Calculated properties

Crystal	Space group	Case	Theory	Remark	Surface energy per unit area [J/m^2]
WN$_2$(20$\bar{2}$1) slab	P6$_4$22	-	DFT-r2SCAN	-	1.45
AlRh$_6$Ti$_5$(0 0 1) slab	Immm	-	DFT-r2SCAN	-	2.21
Ga$_{11}$ZnTi$_4$(0 0 1) slab	P4mm	-	DFT-r2SCAN	-	1.21
Cu2AlSe3	Cc	(13-1) surface	DFT-r2SCAN	-	0.52
Y2MgSe4	Fd-3m	(311) surface	DFT-r2SCAN	-	0.68
Dy5Zn3	I4/mcm	(211) surface	DFT-r2SCAN	-	1.18
Cu$_6$ZrSi$_2$(1 1 1) slab	P4/mmm	-	RPBE	-	1.23
Ag8Hg3Ge4WO16	P1	(001) surface	DFT-r2SCAN	perhaps lowered by a distortion	0.18
Ru$_2$ZrY(2 1 1) slab	P4/mmm	-	r2SCAN+rVV10	-	2.43
LaRh4Bi12	Im-3	(110) surface	r2SCAN+rVV10	-	0.61
Sn$_4$Ga$_2$Mn$_6$Tm(10$\bar{1}$0) slab	P6/mmm	-	RPBE	-	0.99
Ir$_3$Y$_2$Si$_5$(0 1 1) slab	Ibam	-	DFT (LDA)	-	1.92
SnZn$_2$GeAs$_4$(1 3 2) slab	I$\bar{4}$	-	r2SCAN+rVV10	may be polar	0.93
InSc$_2$N(10$\bar{1}$0) slab	P6$_3$/mmc	-	DFT-r2SCAN	-	1.21
Ti$_3$Ge$_2$(2 0 1) slab	P4/mbm	-	DFT-PBEsol	-	2.00
Ga$_8$Cu$_7$AgO$_{16}$(0 1 0) slab	C2/m	-	DFT-r2SCAN	-	1.08